DFT results

Ga3AsPSb in P1 by PBE (remark: doubtful: it includes the strain energy of another functional's geometry) => mixing energy relative to Ga3As2Sb and Ga3P2Sb in the Imm2 structure 1.678 meV per atom
Ga6As3PSb2 in P1 by PBEsol+D3 => mixing energy relative to Ga3As2Sb and Ga3P2Sb in the Imm2 structure 1.528 meV per atom